Simulation summary

DFT-r2SCAN predicts that Ca2Pd5Ga4 (Fmmm) has a density ρ of 7.15 g/cm3, a formation energy with respect to competing phases of 46 meV/atom, a crystal binding energy relative to isolated atoms of 4.03 eV atom⁻¹ and a DOS(EF) of 0.39 per eV per atom.

DFT-r2SCAN gives NbTa3Si2 (Cmmm, no. 65) an average vacancy-set energy of 2.78 eV.

DFT-r2SCAN gives CoFeSi2(1 0 2) surface (P2_1, no. 4) a surface formation energy of 2.26 J/m^2.

DFT-r2SCAN gives Al2VGe (I4/mmm, no. 139) a net spin moment of 0.00 μ_B/atom.

DFT-PBEsol predicts that Re3Ta5Sc6N16(1 1 1) surface (Amm2, no. 38) has a surface formation energy of 2.61 J/m^2.

r2SCAN+U predicts that Cu3Ge2Nb2O12 (Pn-3, no. 201) has a net spin moment of 0.00 μ_B/atom.

r2SCAN+U+rVV10 predicts that copper(II) perrhenate (CuRe2O8) (P-1, no. 2) has a rigidity modulus of 16 GPa and a Young's modulus of elasticity of 39 GPa.

DFT-r2SCAN predicts that FeHfSi2(0 1 0) surface (Pbam, no. 55) has a surface formation energy of 2.10 J/m^2.

DFT-r2SCAN gives Ir5Si4 (P4/m, no. 83) a rigidity modulus of 81 GPa and a Young's modulus of elasticity of 220 GPa.

r2SCAN+U gives MnAs2O4 (P21/c) a formation enthalpy of -1.59 eV atom⁻¹.

r2SCAN+D4 predicts that GaAg15Li2Br18 (P31m, no. 157) (ISPIN = 1) has a formation enthalpy of -0.54 eV atom⁻¹.

DFT-r2SCAN predicts that Hf2Sr3BaO7S (Cmmm, no. 65) has a formation enthalpy of -3.36 eV atom⁻¹.